Within HSE06 + Boltzmann transport with a constant mean free path, tetragonal indium bismuthide (space group P4/nmm, #129) (r2SCAN structure) (remark: the same calculation in r2SCAN missed its lab check; without dispersion, so weakly bound layers or chains may lie too far apart; the mean Hall coefficient's sign depends on the scattering that is assumed) is found to have an initial slope dρ_H/dB of the ordinary Hall resistivity for B ∥ a at 295 K (negative if electron-like) of 2.20 ×10⁻¹⁰ m³/C, an ordinary Hall resistivity per unit field ρ_H/B at 295 K for weak B along c (negative for electron-like conduction) of 11.0 ×10⁻¹⁰ m³/C and an orientation-averaged normal Hall coefficient at 295 K (low field, negative for n-type conduction) of 5.14 ×10⁻¹⁰ m³/C.
The reaction Mg* + SnCl4(g) → [1 Sn in Mg's place, with 2 Cl adsorbed]* + MgCl2(g) at a top Mg atom (originally bonded to 5 O) on bare MgO(100) surface (1.41 nm² cell) was studied in r2SCAN+rVV10 (remark: not checked against measurements), where its ΔE of the conversion reaction equals 0.03 eV.
Within DFT (r2SCAN), an O atom (bonded to 3 In and 1 Zn; 3.58 Å from the defect) at interstitial H (charge +1; as a hydroxyl; nearest metals Zn at 2.2 Å, Ga at 2.5 Å, In at 2.7 Å, In at 2.7 Å and In at 2.7 Å) in amorphous In-Ga-Zn oxide (In:Ga:Zn = 5:1:3) (remark: not checked against measurements; a learned potential made the glass; the structure isn't a minimum in HSE06; without the cell's charged background, about 0.2 eV higher per unit of positive charge; with the core hole its sign may differ) is found to have an O 1s binding energy shift in the initial-state approximation, relative to the O mean in the pristine film of 0.46 eV and an initial-state oxygen 1s core-electron binding energy minus that of the same atom without the defect of 0.34 eV.
The reaction H* + H* → H2(g) (recombinative desorption) at the two atoms of one dimer (In-H and P-H) on otherwise clean InP(001)-2×4 with mixed dimers (2.77 nm² cell) was studied in rev-vdW-DF2//r2SCAN+rVV10 (remark: not checked against measurements), where its energy change of reaction, final state = separated products equals 0.20 eV, its ΔE(ads. products), pre-desorption reaction energy equals 0.17 eV and its energy of desorption of the gaseous product equals 0.03 eV.
a two-atom system of uncharged Na and Br in free space (lowest electronic state found, spin-unrestricted) was studied in scalar-relativistic r2SCAN, where its expectation value of S² at a separation of 0.2 Å equals 6.00, its expectation value of S² at a separation of 0.25 Å equals 2.00, its expectation value of S² at a separation of 0.3 Å equals 2.00, its expectation value of S² at a separation of 0.35 Å equals 0.00, its expectation value of S² at a separation of 0.4 Å equals 0.00 and its expectation value of S² at a separation of 0.45 Å equals 0.00.
Within hybrid DFT (HSE06), a Pd(Zr) center in ferroelectric orthorhombic zirconium dioxide (remark: the carriers may be the host's own; a charge may not be stable) is found to have a most positive stable charge of 2 e.
solid Ga2(C2H7N2)2(Me)4 (C2H7N2 has SMILES CN(C)[NH-]) (molecular crystal, space group P-1, 1 formula unit per primitive cell) was studied in r2SCAN+rVV10//rev-vdW-DF2 (remark: the same calculation in rev-vdW-DF2 missed its lab check on differences between like compounds; melting and decomposition are ignored), where its log₁₀[p_vap(25 °C)/Pa] equals -0.9, its log₁₀[p_vap(75 °C)/Pa] equals 1.6, its log₁₀[p_vap(125 °C)/Pa] equals 3.5 and its sublimation point at 1 Torr equals 361 K.
Within RPBE ΔSCF on r2SCAN+rVV10 geometries, a surface Ni atom (bonded to 6 Al and 3 Ni, and to C of the adsorbate; 0.2 Å below the adsorbate-free surface's top heavy atom) beside intact adsorbed CO2 on bare NiAl(110) surface (coverage 1.08 per nm²) (remark: its lab check passed, but had no case like this; at best metastable, as a reacted form is lower) is found to have a Ni 2p3/2 core-level binding energy relative to E_F (calibrated against one experimental peak) of 853.07 eV and a nickel 2p3/2 core-electron binding energy shift (ΔCEBE) from the same level in the substrate of 0.20 eV.
gaseous V(NH2)4 was studied in PBE0-D3(BJ), where its μ equals 0.00 D, its energy of the highest-lying occupied molecular orbital equals -6.30 eV, its calculated H-L gap equals 5.23 eV, its zero-point vibrational energy equals 266.3 kJ mol⁻¹, its standard molar entropy at 298 K equals 366 J/(mol K) and its harmonic vibrational frequency of the most intense IR band equals 736 1/cm.
Within CCSD(T)//PBE0-D3(BJ), the gas-phase reaction [InMe2(NMe2)]2 → 2 InMe2(NMe2) (remark: not checked against measurements) is found to have a dissociation enthalpy at 298 K of 210.9 kJ mol⁻¹.
Within r2SCAN with spin–orbit coupling, orthorhombic Bi3Sr2 (space group Pnna, #52) (r2SCAN structure, axes c < b < a) (remark: without dispersion, so weakly bound layers or chains may lie too far apart) is found to have a Fermi velocity averaged over the Fermi surface of 5.66 ×10⁵ m/s.
Si on an outer site of N in free-standing monolayer MoSi2N4 was studied in dielectric-dependent range-separated hybrid r2SCAN, where its thermodynamically stable charge state with the Fermi level at mid-gap equals -1 e, its stable charge state, max. equals 0.00 e and its most negative thermodynamically stable charge equals -1 e.
Within transition-state theory with Eckart tunneling on ωB97M-V//ωB97X-D3(BJ), the gas-phase reaction Mo(MeCp)(CO)(NO) + HOSiH2OSiH2OH → MoH(OSiH2OSiH2OH)(MeCp)(CO)(NO) (second reactant: a molecular model of a pair of neighbouring silanols; surface modeled: silica) (remark: not checked against measurements; a proton relay through the neighboring OH wasn't searched, and can be far lower; overstated, as the saddle lies below the reactants) is found to have a log10 per-collision reaction probability (HPL, 100 °C) of -2.7, a log10 per-collision reaction probability (HPL, 200 °C) of -3.8, a log10 per-collision reaction probability (HPL, 300 °C) of -4.5 and a log10 per-collision reaction probability (HPL, 400 °C) of -5.0.
The reaction O-H* + MoO2Cl2 → O-MoO2Cl* + HCl at a full inhibitor layer of aniline (bound by aniline + OH* → C6H6N* + H2O; 2.7 per nm²), less one molecule per cell, on amorphous MoO3 with 4.1 OH per nm² (a model of molybdenum's native oxide) (1.46 nm² cell) was studied in r2SCAN+rVV10 (remark: not checked against measurements; a structure isn't fully relaxed; from a constrained structure, not a true saddle; one patch of a glass that a learned potential made), where its activation barrier from the adsorbed state equals 0.93 eV.
the aqueous cleavage of the Si-Si bond of SiH(OH)-SiH2 in the ring SiH(OH)(SiH2)4 (a cluster model of amorphous silicon) by HF (3 further explicit waters, etchant at 1 mol/L, associative path) was studied in ωB97M-V/C-PCM//B3LYP-D4 (remark: this method missed its lab check), where its Gibbs free energy barrier at 25 °C (largest rise from the reactants or any preceding minimum) equals 78.4 kJ mol⁻¹ and its log10 of the Eyring rate constant per bond (s⁻¹) at 25 °C and 1 M etchant equals -0.9.
Mg/Ti co-substituted AlN in the layered hexagonal phase, kept flat, with cation-site fractions of 8.33% and 8.33%, respectively (clamped to the wurtzite phase's (0001) plane at -3% biaxial strain, one quasi-random Al40Mg4Ti4N48 cell) was studied in DFT (PBEsol) (remark: not checked against measurements), where its energy relative to the wurtzite film equals 526.2 meV per formula unit.
Within rev-vdW-DF2, the loss of one H atom from adsorbed SiH2Cl to the Mo(110) surface, leaving SiHCl* and H* is found to have a silicon-hydrogen distance in the activated complex (bond being broken) of 1.85 Å, a magnitude of the TS imaginary frequency with the slab atoms held fixed of 381 1/cm, a net QTAIM charge on the adsorbate in the transition state of -0.63 e and a ΔE_ZPE‡ for the forward reaction of -0.04 eV.
Within DFT (r2SCAN), the 13 O atoms (those within 4 Å of the defect) at an O vacancy holding one H (charge -1; as H on metal; the missing O was bonded to 2 In and 1 Ga; nearest metals Ga at 1.8 Å, In at 2.2 Å, In at 2.2 Å, Ga at 3.4 Å and In at 3.5 Å) in a-InGaZnO (In:Ga:Zn = 2:3:1) (remark: not checked against measurements; a learned potential made the glass; it may ionize in a larger cell; metals trap two of the electrons, and in HSE06 such forms are almost never as stable as charge +1; includes a lasting rearrangement of the glass; without the cell's charged background, about 0.2 eV higher per unit of positive charge) is found to have an initial-state contribution to the mean oxygen 1s binding-energy shift from the same atoms in the absence of the defect of 0.12 eV.
Li on Ge's site in diamond-cubic Ge (space group Fd-3m) (charge -1, 2 unpaired electrons, no free-carrier scattering) was studied in r2SCAN + T-matrix and Boltzmann transport (remark: this method missed its lab check on dopants that give free carriers; leaves out scattering by the defect's spin or reorientation; rough, as it's largely extrapolated to long waves; rough, as its electronic state depends on the k-points; rough, as an atom is too loosely held to be harmonic), where its lattice thermal conductivity (LTC) with 1 × 10^21 defects/cm^3 at T = 300 K equals 7.92 W/m·K.
Within PBEsol on r2SCAN geometries, shear displacement of 1/2[1-10] across the (110) slip plane in cubic cadmium selenide (space group F-43m, #216) (remark: not checked against measurements) is found to have a γ_usf with in-plane atomic positions held fixed and relaxation along the plane normal of 589 mJ/m².
The band of the skeletal bend at Mo bonded to five C and O (mixed with the skeletal bend at O bonded to C and Hf; the highest in wavenumber of 3 such; one mode per cell) at the reacting site after the step Mo(CO)6 → Mo(CO)5* + CO on hydroxylated (-111)-oriented monoclinic HfO2 surface with 2.3 × 10¹⁴ terminal and 2.3 × 10¹⁴ bridging OH per cm² (1.3 nm² cell) was studied in DFT (PBEsol) (remark: not checked against measurements; the product may have lower forms; rough, from few k-points), where its total in-plane IR intensity per cell (both components added) equals 33 km/mol.
Within PBE0-D3(BJ)//ωB97X-D3(BJ), gaseous GaMe2(iBu) (name: isobutyldimethylgallium) is found to have a vertical IP of 8.75 eV.
An As(Ga) center in gallium phosphide (neutral) was studied in DFT (PBEsol) (remark: from a small supercell, whose images affect the defect strongly), where its arsenic–phosphorus distance for the 4 closest phosphorus neighbors equals 2.49 Å.
Within DFT-LDA, polar orthorhombic (Pca21) HfO2 with Mo on 6.25% of the cation sites and compensating vacancies on 3.12% of the cation sites (stress-free, one quasi-random Hf29Mo2O64 cell) (remark: not checked against measurements) is found to have a calculated VBM–CBM gap (counting any defect levels) of 1.77 eV.
Within r2SCAN with semicore states, an O atom (bonded to 2 In and 2 Ga at 1.90 to 2.39 Å) in amorphous In-Ga oxide (In:Ga = 1:1) (defect-free, quenched sample 2) (remark: such values missed their lab check; a learned potential made the glass) is found to have a ¹⁷O quadrupolar coupling constant C_Q of 3.46 MHz.
Within HSE06-D3(BJ)//r2SCAN+rVV10, the etch step (*O)(*Si)(*SiH)SiF + HF(g) + H2O(g) → (*Si)(*SiH)SiF2···*OH + H2O(g) (HF adding across the Si-O back bond, with H2O as the proton's relay; O inserted in one of its back bonds) on silicon (100) surface in the 2×1 reconstruction with one hydrogen atom at each end of every dimer (1.18 nm² cell) (remark: its k-points omit Γ, so the gap may be too wide) is found to have a calculated band gap of the thin slab before the reaction step, including surface states of 2.28 eV, a pre-reaction highest occupied energy level of the slab with respect to vacuum of -5.82 eV, a lowest unoccupied orbital energy of the initial slab on the absolute vacuum scale of -3.54 eV, a calculated gap between the highest occupied and lowest unoccupied levels of the thin slab at the TS, including surface states of 2.22 eV, a calculated band gap E_g of the thin slab after reaction (surface states included, any gas-phase product removed) of 2.20 eV and a vacuum-referenced energy of the slab's highest occupied state after reaction and desorption of any volatile product of -5.83 eV.
Within HSE06+rVV10 on r2SCAN+rVV10 geometries, Li/1T-ZrS2 monolayer with one upper-face S monovacancy (one Li atom, no substrate) (remark: the same calculation in r2SCAN+rVV10 missed its lab check) is found to have a depth of the deepest binding site below the free-atom energy (positive if bound) of 2.88 eV, an energy of the transition state for crossing the sheet, with the free atom as zero of -0.85 eV, a relative energy of the deepest site (zero: adatom on pristine sheet) of 0.07 eV and a transition-state energy for passing through the sheet, relative to an adatom on the pristine sheet of 2.10 eV.
Within r2SCAN+rVV10, W-site Re in free-standing WSi2N4 single layer is found to have a thermodynamically stable charge state with the Fermi level at mid-gap of 1 e.
Within ωB97X-D3(BJ), gaseous GeH3(NHtBu) (name: (tert-butylamino)germane) is found to have a largest hydrogen–germanium–nitrogen bond angle of 114 degrees.
A V(Si) center in quartz (silica) (space group P3221, #154) (net spin 1 μB at charge -1 and 0 μB at charge -2, in a metastable form at charge -2) was studied in DFT (r2SCAN) (remark: one charge is never the lowest (negative U); from an extrapolated curve; such barriers missed their lab check, and real ones can be far lower), where its classical barrier to hole trapping by the defect in charge state -2, from configuration-coordinate curves equals 1.91 eV.
Within HSE06 + Boltzmann transport with a constant mean free path, orthorhombic Au2Lu5Te2 (space group Cmce, #64) (r2SCAN structure, axes b < c < a) (remark: the same calculation in r2SCAN missed its lab check; without dispersion, so weakly bound layers or chains may lie too far apart; so anisotropic that a polycrystal's value can lie far from the mean) is found to have a Hall carrier concentration n_H at 295 K (from the magnitude of the mean R_H) of 0.582 ×10²² cm⁻³ and a μ_H/λ at 295 K (mean free path λ in nm) of 2.76 cm²/Vs.
Within LAK on r2SCAN geometries, an O atom (bonded to 2 In and 1 Ga at 1.84 to 2.18 Å) in amorphous indium-gallium oxide (2:1 In:Ga) (defect-free, quenched sample 2) (remark: such values missed their lab check; a learned potential made the glass) is found to have a ¹⁷O quadrupolar coupling constant C_Q of 5.35 MHz.